Calculated properties

| Formula | Case | Method | Remark | Binding energy relative to interstitial H 6.3 Å into amorphous In3GaZn2O8, bound positive, Fermi level at the amorphous In3GaZn2O8 valence band edge [eV] | Binding energy relative to interstitial H 6.3 Å into amorphous In3GaZn2O8, bound positive, midgap Fermi level of amorphous In3GaZn2O8 [eV] | Energy to release H to an interstitial site 6.3 Å into amorphous In3GaZn2O8, Fermi level at the CBM of amorphous In3GaZn2O8 [eV] |
|---|---|---|---|---|---|---|
| near-interface Sn_In plus H in an a-HfO2/a-In3GaZn2O8 stack | a-In3GaZn2O8 side of interface 1, d = 3.1 Å | hybrid DFT (HSE06) | one site in one model; not checked against measurements | -0.32 | -0.32 | -0.32 |